DFT results

Task: estimate the HSE result for nitrogen substituting for oxygen in amorphous InGaZnO4 generated with a cooling rate of 3 K/ps (parent site O, CN = 4: Ga (1.85 Å), Zn (2.03, 2.07, 2.09 Å)) (remark: a learned potential made the glass; not checked against measurements, and a related check on crystals missed; a single hole may be bound too weakly; one site in one model; includes a lasting rearrangement of the glass).
Answer: donor level (+/0) below E_c 0.63 eV, acceptor level (0/-) below E_c 1.08 eV, donor level (+/0) above E_v 2.02 eV and acceptor level (0/-) above E_v 1.57 eV